| crystal | symmetry | case | theory | conduction-band effective mass [m_0] |
|---|---|---|---|---|
| HgN3 | P21/c | at 1 GPa | rev-vdW-DF2 | 1.50 |